DFT results

r²SCAN run on diffusion of Ti along the Cu(111)–β-Si₃N₄(0001) coincidence boundary, matched at 9:1 surface cells, rotated by 0°, Si3N4 strained by -0.3% and -0.3% (remark: this method missed its lab check; an idealized interface) finished: activation energy for migration of the Ti–vacancy pair on Cu sites along [1̄01] = 1.41 eV, activation energy for migration of the Ti–vacancy pair on Cu sites along [12̄1] = 1.41 eV